compound, symmetry, theory, remark, total magnetic moment per atom [μB/atom], expt.
NaV2O4, "C2/c, no. 15", optB86b-vdW, -, 0.00, -
Ce3Al, P63/mmc, PBEsol, -, 0.00, -
AuCu3-type YPd3, -, LAK, -, 0.00, -
TiCoSn, F-43m, revPBE, -, 0.29, saturation moment per atom 0.119 μB (C1_b half-Heusler)
trirutile cobalt(II) antimonate, -, BLYP, in its own antiferromagnetic order, 0.00, -
B2 LuPd, -, PBEsol, -, 0.00, -
rutile-type ruthenium oxide, -, vdW-DF-cx, -, 0.00, -
C14 LaOs2, -, vdW-DF3-opt2, -, 0.00, -
CaMn2O4 marokite, -, revPBE, in its own antiferromagnetic order, 0.00, -
full-Heusler Mn2VAl, -, OFR2, -, 0.50, saturation moment per atom 0.5 μB (L2_1 Heusler)
LiYbW2O8, P2/c, HSE06+D3, in its own antiferromagnetic order, 0.00, -
full-Heusler Ni2MnSn, -, r²SCAN0, -, 1.25, "saturation moment per atom 1.01 μB (Heusler, 10 K)"
VMoO5 (vanadyl molybdate), "P4/n, no. 85", LDA, in its own antiferromagnetic order, 0.00, -
Ni3S4, Fd-3m, r²SCAN, -, 0.04, -
triclinic cupric tungstate, -, r²SCAN+U, in its own antiferromagnetic order, 0.00, -
D03-ordered triiron aluminide, -, revPBE+D3, -, 1.47, saturation moment per atom 1.3 μB